Task: estimate the LAK on r2SCAN geometries result for an O atom (bonded to 1 In and 3 Ga; 2.73 Å from the defect) at an O vacancy holding two H (charge +2; as one H on metal and a hydroxyl; the missing O was bonded to 3 Ga; nearest metals Ga at 1.9 Å, Ga at 2.2 Å, Ga at 2.3 Å, In at 3.5 Å and Ga at 3.7 Å) in amorphous indium gallium oxide with an atomic In:Ga ratio of 1:5 (remark: such values missed their lab check; a learned potential made the glass).
Answer: ¹⁷O quadrupolar coupling constant C_Q 4.08 MHz

Q: What does HSE06 on r2SCAN geometries give for an O atom (bonded to 3 Ga at 1.87 to 1.95 Å) (the lower in coupling of 2 such) in amorphous gallium zinc oxide with an atomic Ga:Zn ratio of 5:1 (pristine structure from quench run 4) (remark: such values missed their lab check; a learned potential made the glass)?
A: The ¹⁷O quadrupolar coupling constant C_Q is 3.04 MHz.

Q: What does LAK on r2SCAN geometries give for an O atom (bonded to 3 Ga; 2.56 Å from the defect) at interstitial H (charge +1; as a hydroxyl; nearest metals Ga at 2.3 Å, Ga at 2.3 Å, Zn at 2.4 Å, Ga at 2.7 Å and Zn at 3.0 Å) in amorphous gallium zinc oxide with an atomic Ga:Zn ratio of 1:1 (remark: such values missed their lab check; a learned potential made the glass; includes a lasting rearrangement of the glass)?
A: The ¹⁷O quadrupolar coupling constant C_Q is 4.25 MHz.

Q: What does HSE06 on r2SCAN geometries give for an O atom (bonded to 1 In and 2 Ga; 3.28 Å from the defect) at interstitial H (charge -1; as H on metal; nearest metals In at 1.9 Å, In at 2.3 Å, Ga at 3.0 Å, Ga at 3.1 Å and In at 3.2 Å) in amorphous indium gallium oxide with an atomic In:Ga ratio of 2:1 (remark: such values missed their lab check; a learned potential made the glass; usually not the lowest form at this charge)?
A: The ¹⁷O quadrupolar coupling constant C_Q is 6.11 MHz.

Q: What does DFT-r2SCAN give for an O atom (bonded to 2 In and 1 Ga; 2.25 Å from the defect) at an O vacancy (charge +2; the missing O was bonded to 1 In and 2 Ga; nearest metals Ga at 2.1 Å, In at 2.3 Å, Ga at 2.4 Å, Ga at 3.0 Å and In at 3.5 Å) in amorphous indium gallium oxide with an atomic In:Ga ratio of 1:1 (remark: such values missed their lab check; a learned potential made the glass)?
A: The ¹⁷O quadrupolar coupling constant C_Q is 5.01 MHz and the quadrupole asymmetry parameter η is 0.15.

Task: estimate the HSE06 on r2SCAN geometries result for an O atom (bonded to 3 Ga; 3.22 Å from the defect) at interstitial H (charge -1; as a hydroxyl; nearest metals Ga at 2.3 Å, Zn at 2.5 Å, Ga at 2.7 Å, Zn at 2.8 Å and Ga at 2.9 Å) in amorphous Ga-Zn oxide (Ga:Zn = 2:1) (remark: such values missed their lab check; a learned potential made the glass; metals trap two of the electrons).
Answer: ¹⁷O quadrupolar coupling constant C_Q 5.71 MHz

Q: What does LAK on r2SCAN geometries give for an O atom (bonded to 4 Zn; 3.57 Å from the defect) at an O vacancy holding one H (charge +1; as H on metal; the missing O was bonded to 1 Ga and 3 Zn; nearest metals Ga at 1.8 Å, Zn at 2.0 Å, Zn at 2.5 Å, Zn at 2.7 Å and Ga at 3.2 Å) in amorphous gallium zinc oxide with an atomic Ga:Zn ratio of 1:5 (remark: such values missed their lab check; a learned potential made the glass)?
A: The ¹⁷O quadrupolar coupling constant C_Q is 2.19 MHz.

Q: What does DFT-r2SCAN give for an O atom (bonded to 2 Ga and 1 Zn; 2.95 Å from the defect) at an O vacancy with one H 4.0 Å away (charge -1; as H on metal; the missing O was bonded to 1 Ga and 2 Zn; the metals nearest to the vacant site are Zn at 1.4 Å, Zn at 1.7 Å, Ga at 2.1 Å, Ga at 3.1 Å and Zn at 3.2 Å) in amorphous Ga-Zn oxide (Ga:Zn = 1:2) (remark: such values missed their lab check; a learned potential made the glass; metals trap two of the electrons, and in HSE06 such forms are almost never as stable as charge +1; the sign means little, as η is near 1)?
A: The ¹⁷O quadrupolar coupling constant C_Q is -4.38 MHz and the quadrupole asymmetry parameter η is 0.98.

Q: What does HSE06 on r2SCAN geometries give for an O atom (bonded to 3 In and 1 Ga; 3.33 Å from the defect) at an O vacancy (charge +2; the missing O was bonded to 4 In; nearest metals In at 2.2 Å, In at 2.4 Å, In at 2.5 Å, In at 2.8 Å and Zn at 3.3 Å) in amorphous InGaZnO_x (In/Ga/Zn molar ratio 3/1/1) (remark: such values missed their lab check; a learned potential made the glass; includes a lasting rearrangement of the glass; the sign means little, as η is near 1)?
A: The ¹⁷O quadrupolar coupling constant C_Q is -2.04 MHz.

Q: What does HSE06 on r2SCAN geometries give for an O atom (of a hydroxyl; neighbours Zn at 2.06 Å (which has 4 O), In at 2.28 Å (5 O), In at 2.38 Å (5 O); H at 0.981 Å; 0.98 Å from the defect) at interstitial H (charge +1; as a hydroxyl; nearest metals Zn at 2.4 Å, In at 2.7 Å, In at 2.7 Å, Zn at 2.9 Å and Zn at 3.0 Å) in amorphous In-Ga-Zn oxide (In:Ga:Zn = 2:1:3) (remark: such values missed their lab check; a learned potential made the glass)?
A: The ¹⁷O quadrupolar coupling constant C_Q is -5.69 MHz and the quadrupole asymmetry parameter η is 0.57.

Q: What does DFT-r2SCAN give for an O atom (bonded to 1 Ga and 3 Zn; 2.93 Å from the defect) at interstitial H (charge -1; as H on metal; nearest metals Zn at 1.7 Å, Zn at 1.8 Å, Zn at 1.9 Å, Zn at 2.4 Å and Ga at 3.1 Å) in amorphous InGaZnO_x (In/Ga/Zn molar ratio 1/3/6) (remark: such values missed their lab check; a learned potential made the glass; usually not the lowest form at this charge; includes a lasting rearrangement of the glass)?
A: The ¹⁷O quadrupolar coupling constant C_Q is 2.20 MHz and the quadrupole asymmetry parameter η is 0.66.

Task: estimate the DFT-r2SCAN result for an O atom (bonded to 3 In and 1 Ga; to 2 In and 1 Ga without the defect; 3.38 Å from the defect) at an O vacancy with one H 2.1 Å away (charge -1; as H on metal; the missing O was bonded to 3 In and 1 Zn; the metals nearest to the vacant site are Zn at 1.7 Å, In at 1.7 Å, In at 2.1 Å, In at 2.6 Å and Zn at 3.6 Å) in amorphous In-Ga-Zn oxide (In:Ga:Zn = 2:1:2) (remark: such values missed their lab check; a learned potential made the glass; it may ionize in a larger cell; metals trap two of the electrons, and in HSE06 such forms are almost never as stable as charge +1).
Answer: ¹⁷O quadrupolar coupling constant C_Q 2.56 MHz and quadrupole asymmetry parameter η 0.73

Task: estimate the DFT-r2SCAN result for an O atom (bonded to 2 In and 1 Ga at 1.83 to 2.21 Å) in amorphous InGaZnO_x (In/Ga/Zn molar ratio 2/3/1) (pristine structure from quench run 3) (remark: such values missed their lab check; a learned potential made the glass).
Answer: ¹⁷O quadrupolar coupling constant C_Q -4.04 MHz and quadrupole asymmetry parameter η 0.73

Task: estimate the LAK on r2SCAN geometries result for an O atom (bonded to 3 In and 1 Zn; 3.64 Å from the defect) at an O vacancy holding one H (charge +1; as H on metal; the missing O was bonded to 3 In; nearest metals In at 2.0 Å, In at 2.3 Å, In at 2.3 Å, Zn at 3.0 Å and In at 3.4 Å) in amorphous In-Zn oxide (In:Zn = 5:1) (remark: such values missed their lab check; a learned potential made the glass).
Answer: ¹⁷O quadrupolar coupling constant C_Q 2.34 MHz

Q: What does DFT-r2SCAN give for an O atom (bonded to 1 In, 1 Ga and 2 Zn at 1.85 to 2.14 Å) in amorphous InGaZnO_x (In/Ga/Zn molar ratio 5/1/6) (pristine structure from quench run 7) (remark: such values missed their lab check; a learned potential made the glass; the sign means little, as η is near 1)?
A: The ¹⁷O quadrupolar coupling constant C_Q is -1.64 MHz and the quadrupole asymmetry parameter η is 0.99.

Q: What does DFT-r2SCAN give for an O atom (bonded to 1 Ga and 3 Zn; 3.06 Å from the defect) at an O vacancy holding one H (charge -1; as H on metal; the missing O was bonded to 4 In; nearest metals In at 1.7 Å, In at 1.8 Å, In at 2.2 Å, In at 2.4 Å and Zn at 3.2 Å) in amorphous InGaZnO_x (In/Ga/Zn molar ratio 5/1/3) (remark: such values missed their lab check; a learned potential made the glass; it may ionize in a larger cell; metals trap two of the electrons, and in HSE06 such forms are almost never as stable as charge +1)?
A: The ¹⁷O quadrupolar coupling constant C_Q is -1.48 MHz and the quadrupole asymmetry parameter η is 0.84.

Q: What does LAK on r2SCAN geometries give for an O atom (bonded to 1 In and 3 Ga; 3.64 Å from the defect) at an O vacancy (charge +2; the missing O was bonded to 2 Ga; nearest metals Ga at 2.2 Å, Ga at 2.7 Å, Ga at 2.9 Å, In at 3.4 Å and In at 3.5 Å) in amorphous indium gallium oxide with an atomic In:Ga ratio of 1:2 (remark: such values missed their lab check; a learned potential made the glass)?
A: The ¹⁷O quadrupolar coupling constant C_Q is -4.14 MHz.

Task: estimate the LAK on r2SCAN geometries result for an O atom (bonded to 4 In; 2.35 Å from the defect) at an O vacancy (charge +2; the missing O was bonded to 4 In; nearest metals In at 2.0 Å, In at 2.3 Å, In at 2.5 Å, In at 2.6 Å and In at 3.1 Å) in amorphous InGaZnO_x (In/Ga/Zn molar ratio 4/1/1) (remark: such values missed their lab check; a learned potential made the glass; includes a lasting rearrangement of the glass).
Answer: ¹⁷O quadrupolar coupling constant C_Q 1.71 MHz

Task: estimate the HSE06 on r2SCAN geometries result for an O atom (bonded to 3 Ga at 1.83 to 2.01 Å) in amorphous Ga2O3 (defect-free, quenched sample 5) (remark: such values missed their lab check; a learned potential made the glass).
Answer: ¹⁷O quadrupolar coupling constant C_Q 6.03 MHz

Q: What does DFT-r2SCAN give for an O atom (bonded to 3 In and 1 Ga at 2.02 to 2.35 Å) in amorphous In-Ga-Zn oxide (In:Ga:Zn = 3:2:1) (defect-free, quenched sample 5) (remark: such values missed their lab check; a learned potential made the glass; the sign means little, as η is near 1)?
A: The ¹⁷O quadrupolar coupling constant C_Q is 3.13 MHz and the quadrupole asymmetry parameter η is 0.97.

Q: What does DFT-r2SCAN give for an O atom (bonded to 3 Ga at 1.86 to 1.89 Å) in amorphous In-Ga-Zn oxide (In:Ga:Zn = 1:4:1) (defect-free, quenched sample 4) (remark: such values missed their lab check; a learned potential made the glass)?
A: The ¹⁷O quadrupolar coupling constant C_Q is 5.76 MHz and the quadrupole asymmetry parameter η is 0.44.

Q: What does DFT-r2SCAN give for an O atom (bonded to 2 In and 2 Zn at 1.91 to 2.18 Å) in amorphous indium zinc oxide with an atomic In:Zn ratio of 2:1 (pristine structure from quench run 4) (remark: such values missed their lab check; a learned potential made the glass)?
A: The ¹⁷O quadrupolar coupling constant C_Q is 1.76 MHz and the quadrupole asymmetry parameter η is 0.78.

Task: estimate the HSE06 on r2SCAN geometries result for an O atom (bonded to 2 In and 1 Ga; 2.73 Å from the defect) at an O vacancy (charge 0; the missing O was bonded to 2 In and 1 Ga; nearest metals In at 1.3 Å, In at 1.8 Å, Ga at 2.9 Å, Zn at 3.3 Å and Zn at 3.5 Å) in amorphous InGaZnO_x (In/Ga/Zn molar ratio 1/3/2) (remark: such values missed their lab check; a learned potential made the glass).
Answer: ¹⁷O quadrupolar coupling constant C_Q 2.91 MHz

Q: What does LAK on r2SCAN geometries give for an O atom (bonded to 1 In, 1 Ga and 2 Zn; 2.97 Å from the defect) at interstitial H (charge +1; as a hydroxyl; nearest metals Zn at 2.3 Å, Zn at 2.5 Å, Zn at 2.8 Å, Ga at 3.1 Å and Zn at 3.1 Å) in amorphous InGaZnO_x (In/Ga/Zn molar ratio 3/1/2) (remark: such values missed their lab check; a learned potential made the glass; the sign means little, as η is near 1)?
A: The ¹⁷O quadrupolar coupling constant C_Q is 2.92 MHz.

Task: estimate the DFT-r2SCAN result for an O atom (bonded to 1 In and 2 Ga; 2.94 Å from the defect) at an O vacancy (charge +2; the missing O was bonded to 1 In, 1 Ga and 1 Zn; nearest metals In at 2.1 Å, Ga at 2.4 Å, Zn at 2.7 Å, Ga at 3.6 Å and Ga at 3.7 Å) in amorphous InGaZnO₄ quenched at 3 K/ps (remark: such values missed their lab check; a learned potential made the glass; includes a lasting rearrangement of the glass).
Answer: ¹⁷O quadrupolar coupling constant C_Q 5.57 MHz and quadrupole asymmetry parameter η 0.83

Task: estimate the HSE06 on r2SCAN geometries result for an O atom (bonded to 1 In, 2 Ga and 1 Zn; 3.36 Å from the defect) at an O vacancy holding one H (charge -1; as H on metal; the missing O was bonded to 1 In and 2 Zn; nearest metals Zn at 1.7 Å, Zn at 1.9 Å, In at 2.3 Å, Ga at 3.3 Å and Ga at 3.7 Å) in amorphous InGaZnO_x (In/Ga/Zn molar ratio 1/2/1) (remark: such values missed their lab check; a learned potential made the glass; metals trap two of the electrons, and in HSE06 such forms are almost never as stable as charge +1).
Answer: ¹⁷O quadrupolar coupling constant C_Q 2.32 MHz

Q: What does DFT-r2SCAN give for an O atom (bonded to 5 In at 2.23 to 2.56 Å) in amorphous indium gallium oxide with an atomic In:Ga ratio of 3:1 (pristine structure from quench run 5) (remark: such values missed their lab check; a learned potential made the glass)?
A: The ¹⁷O quadrupolar coupling constant C_Q is -1.38 MHz and the quadrupole asymmetry parameter η is 0.52.

Q: What does DFT-r2SCAN give for an O atom (bonded to 4 Zn; 2.66 Å from the defect) at interstitial H (charge +1; as a hydroxyl; nearest metals Zn at 2.4 Å, Zn at 2.4 Å, Zn at 2.5 Å, In at 2.7 Å and Zn at 2.7 Å) in amorphous In-Zn oxide (In:Zn = 1:5) (remark: such values missed their lab check; a learned potential made the glass)?
A: The ¹⁷O quadrupolar coupling constant C_Q is 2.56 MHz and the quadrupole asymmetry parameter η is 0.11.

Q: What does HSE06 on r2SCAN geometries give for an O atom (bonded to 1 In and 2 Zn at 1.90 to 2.13 Å) in amorphous indium zinc oxide with an atomic In:Zn ratio of 1:1 (pristine structure from quench run 6) (remark: such values missed their lab check; a learned potential made the glass)?
A: The ¹⁷O quadrupolar coupling constant C_Q is 2.09 MHz.

Q: What does DFT-r2SCAN give for an O atom (bonded to 4 In at 2.11 to 2.33 Å) in In₂O₃ in the amorphous state (pristine structure from quench run 7) (remark: such values missed their lab check; a learned potential made the glass)?
A: The ¹⁷O quadrupolar coupling constant C_Q is 2.34 MHz and the quadrupole asymmetry parameter η is 0.68.